First-principles data

ordered Ga0.5Al0.5N in P3m1, (11-20) surface plane, 4.8 Å thick | GGA-PBE | average nearest-neighbour interatomic distance 1.853 angstrom | extent of the slab's atomic coordinates along the surface normal 3.271 angstrom | minimum distance between any two atoms 1.808 angstrom
BeGePAs in R3m, (11-20) surface plane, 7.5 Å thick | GGA-PBEsol | average nearest-neighbour interatomic distance 2.219 angstrom | extent of the slab's atomic coordinates along the surface normal 6.330 angstrom | minimum distance between any two atoms 2.156 angstrom
ordered W0.5Mo0.5N in P3m1, (11-20) surface plane, 8.7 Å thick | GGA-PBEsol | average nearest-neighbour interatomic distance 1.981 angstrom | extent of the slab's atomic coordinates along the surface normal 7.590 angstrom | minimum distance between any two atoms 1.926 angstrom
Ti2N2O in Cc, (010) surface plane, 5.2 Å thick | GGA-PBE | average nearest-neighbour interatomic distance 1.876 angstrom | extent of the slab's atomic coordinates along the surface normal 4.341 angstrom | minimum distance between any two atoms 1.825 angstrom
Ni2LaGe2 in I4/mmm, (100) surface plane, 4.2 Å thick | GGA-PBEsol | average nearest-neighbour interatomic distance 2.405 angstrom | extent of the slab's atomic coordinates along the surface normal 2.586 angstrom | minimum distance between any two atoms 2.346 angstrom
CoCuSi2 in Pmn21, (010) surface, 5.2 Å film | GGA-PBE | average nearest-neighbour interatomic distance 2.321 angstrom | extent of the slab's atomic coordinates along the surface normal 4.013 angstrom | minimum distance between any two atoms 2.256 angstrom
TiZrHfN3 in Imm2, (010) surface plane, 4.5 Å thick | GGA-PBE | average nearest-neighbour interatomic distance 2.172 angstrom | extent of the slab's atomic coordinates along the surface normal 2.506 angstrom | minimum distance between any two atoms 2.151 angstrom
3R-MoS2 in R3m, sheet, 3 layers | rVV10 | average nearest-neighbour interatomic distance 2.435 angstrom | thickness d from the bottommost to the topmost atom 15.50 angstrom | average interlayer spacing 6.175 angstrom
InZnNiSb in P3m1, (11-20) surface plane, 6.4 Å thick | GGA-PBE | average nearest-neighbour interatomic distance 2.556 angstrom | extent of the slab's atomic coordinates along the surface normal 4.573 angstrom | minimum distance between any two atoms 2.458 angstrom
rutile-type chromium dioxide, (100) surface plane, 8.8 Å thick | GGA-PBEsol | average nearest-neighbour interatomic distance 1.824 angstrom | extent of the slab's atomic coordinates along the surface normal 8.408 angstrom | minimum distance between any two atoms 1.762 angstrom
PaSb2 (protactinium diantimonide) in P4/nmm, (100) surface plane, 8.6 Å thick | r2SCAN meta-GGA | average nearest-neighbour interatomic distance 3.038 angstrom | extent of the slab's atomic coordinates along the surface normal 6.850 angstrom | minimum distance between any two atoms 2.993 angstrom
4H-zinc sulfide, (10-10) surface plane, 10.0 Å thick | GGA-PBE | average nearest-neighbour interatomic distance 2.281 angstrom | extent of the slab's atomic coordinates along the surface normal 9.318 angstrom | minimum distance between any two atoms 2.188 angstrom
Ca2As in I4/mmm, (100) surface plane, 9.2 Å thick | GGA-PBE | average nearest-neighbour interatomic distance 2.969 angstrom | extent of the slab's atomic coordinates along the surface normal 8.212 angstrom | minimum distance between any two atoms 2.801 angstrom
VCl3 (vanadium(III) chloride) in R-3, 2D sheet, 2 ML | PBE+D3(BJ) | average nearest-neighbour interatomic distance 2.372 angstrom | thickness d from the bottommost to the topmost atom 8.550 angstrom | average interlayer spacing 5.810 angstrom
HP3-silicon disulfide, (110) surface plane, 13.3 Å thick | GGA-PBEsol | average nearest-neighbour interatomic distance 2.100 angstrom | extent of the slab's atomic coordinates along the surface normal 13.24 angstrom | minimum distance between any two atoms 1.947 angstrom
ordered CrP0.5As0.5 in Pmn21, (100) surface plane, 4.7 Å thick | GGA-PBEsol (remark: doubtful) | average nearest-neighbour interatomic distance 2.209 angstrom | extent of the slab's atomic coordinates along the surface normal 3.475 angstrom | minimum distance between any two atoms 2.074 angstrom
ordered SrHf0.5Ti0.5O3 in I4/m, (100) surface plane, 5.7 Å thick | GGA-PBE | average nearest-neighbour interatomic distance 2.026 angstrom | extent of the slab's atomic coordinates along the surface normal 4.790 angstrom | minimum distance between any two atoms 1.776 angstrom
Sb4Se3Te3 in Pm, sheet, 2 layers | PBE+D3(BJ) | average nearest-neighbour interatomic distance 2.781 angstrom | thickness d from the bottommost to the topmost atom 24.24 angstrom | average interlayer spacing 12.38 angstrom
NbWO4 in Cmmm, (010) surface plane, 14.1 Å thick | GGA-PBEsol | average nearest-neighbour interatomic distance 1.956 angstrom | extent of the slab's atomic coordinates along the surface normal 13.70 angstrom | minimum distance between any two atoms 1.851 angstrom
rock-salt TiN in Fm-3m, (001) surface, 4.2 Å film | GGA-PBE | average nearest-neighbour interatomic distance 2.058 angstrom | extent of the slab's atomic coordinates along the surface normal 2.199 angstrom | minimum distance between any two atoms 2.058 angstrom
monoclinic silver carbonate, (001) surface plane, 5.0 Å thick | GGA-PBE | average nearest-neighbour interatomic distance 1.563 angstrom | extent of the slab's atomic coordinates along the surface normal 3.507 angstrom | minimum distance between any two atoms 1.279 angstrom
Ag2S in Cmcm, (100) surface, 9.3 Å film | GGA-PBEsol | average nearest-neighbour interatomic distance 2.410 angstrom | extent of the slab's atomic coordinates along the surface normal 7.950 angstrom | minimum distance between any two atoms 2.347 angstrom
Mg3Zn2O5 in I4/mmm, (110) surface, 6.4 Å film | GGA-PBEsol | average nearest-neighbour interatomic distance 2.098 angstrom | extent of the slab's atomic coordinates along the surface normal 4.332 angstrom | minimum distance between any two atoms 2.078 angstrom
ZrMo2O8 (zirconium molybdate) in P-3m1, 2D sheet, 1-layer slab | r2SCAN+D3(BJ) | average nearest-neighbour interatomic distance 1.782 angstrom | thickness d from the bottommost to the topmost atom 6.946 angstrom | lattice parameter a 5.893 angstrom
VTiSi4 in P2/c, (001) surface plane, 8.1 Å thick | GGA-PBE | average nearest-neighbour interatomic distance 2.470 angstrom | extent of the slab's atomic coordinates along the surface normal 7.173 angstrom | minimum distance between any two atoms 2.408 angstrom
ordered PbZr0.5Ti0.5O3 in Amm2, (010) surface plane, 8.0 Å thick | GGA-PBE | average nearest-neighbour interatomic distance 2.022 angstrom | extent of the slab's atomic coordinates along the surface normal 7.885 angstrom | minimum distance between any two atoms 1.755 angstrom
AlSb, (110) film, about 13 Å thick, with P for the outermost Sb | GGA-PBEsol | average nearest-neighbour interatomic distance 2.522 angstrom | thickness d from the bottommost to the topmost atom 10.53 angstrom | distance from a substituent to the closest unsubstituted atom of the slab 2.346 angstrom
CdNiPt2 in C2/m, (010) surface plane, 8.3 Å thick | DFT-LDA | average nearest-neighbour interatomic distance 2.562 angstrom | extent of the slab's atomic coordinates along the surface normal 7.337 angstrom | minimum distance between any two atoms 2.442 angstrom
HfVO4 in P21, (001) surface, 5.0 Å film | GGA-PBEsol | average nearest-neighbour interatomic distance 1.929 angstrom | extent of the slab's atomic coordinates along the surface normal 4.346 angstrom | minimum distance between any two atoms 1.892 angstrom
L10 CoPt in P4/mmm, (101) surface, 13.1 Å film | GGA-PBE | average nearest-neighbour interatomic distance 2.586 angstrom | extent of the slab's atomic coordinates along the surface normal 10.93 angstrom | minimum distance between any two atoms 2.523 angstrom
Zr3Si2 in P4/mbm, (100) surface plane, 10.7 Å thick | GGA-PBE | average nearest-neighbour interatomic distance 2.635 angstrom | extent of the slab's atomic coordinates along the surface normal 9.290 angstrom | minimum distance between any two atoms 2.419 angstrom
ThS (thorium monosulfide) in Fm-3m, (110) surface plane, 4.0 Å thick | r2SCAN meta-GGA | average nearest-neighbour interatomic distance 2.845 angstrom | extent of the slab's atomic coordinates along the surface normal 2.507 angstrom | minimum distance between any two atoms 2.845 angstrom